Calculated properties

* NbGaO4 (space group P21/c): DFT (PBE) computed smallest direct gap 2.321 eV
* ZnTaSbO6 (space group F-43m): HSE03 computed smallest direct gap 0.510 eV
* ordered Cd0.75Zn0.25Se (space group Pm), 8 GPa: HSE06@PBE computed smallest direct gap 1.864 eV
* BaAl2SnO6 (space group R32), at 6 GPa: HSE06@PBE computed smallest direct gap 1.658 eV
* AlGaAsSb (space group P3m1), (0001) plane strained biaxially by +1%: HSE06@PBE computed smallest direct gap 0.784 eV
* rhombohedral BaTiO3 (space group R3m), at 5 GPa: DFT (PBE) computed smallest direct gap 2.656 eV [expt.: BaTiO3 (tetragonal, P4mm) at ambient pressure: smallest direct gap 3.13 eV (single crystal, 298 K, from k^2 extrapolation, optical absorption edge)]
* Ga3In5Te3Se5 (space group Cm), -1% strain applied along the [010] axis: DFT-LDA computed smallest direct gap 0.155 eV
* Zn6S5Se (space group P3m1): HSE06@PBE computed smallest direct gap 2.948 eV
* ordered Ge0.5Sn0.5Cl2 (space group C2/m): HSE06 hybrid DFT computed smallest direct gap 3.479 eV
* Cd4SiS6 (space group Cc): HSE06 hybrid DFT computed smallest direct gap 2.686 eV [expt.: band gap 2.75 eV (monoclinic)]
* SnHfC2 (space group P3m1): HSE06@PBE computed smallest direct gap 1.945 eV
* ordered NaCl0.8I0.2 (space group P4/mmm): HSE03 computed smallest direct gap 3.611 eV